DFT results

[DFT (r2SCAN)] WMo2Al (Ama2, orthorhombic): atomic volume = 15.2 Å³/atom
[DFT (r2SCAN)] ScMgAl (P63/mmc): rigidity modulus = 52.2 GPa, Young's modulus = 124 GPa, Poisson's ratio (μ) = 0.19, calculated density = 2.60 g/cc, bulk modulus of elasticity = 66.5 GPa, A_U = 0.02